Task: estimate the r²SCAN result for NbVO₅ (Pnma).
Answer: heat of formation -2.7 eV per atom

Task: estimate the PET-OMAD-S (machine-learned potential) result for LiCuGa₂Se₄ (I4̄2m) (uniaxial [100] strain of +1%, laterally clamped).
Answer: total energy per atom referenced to zero strain 0.504 meV per atom and longitudinal stress in uniaxial tension (+) or compression (−) 0.723 GPa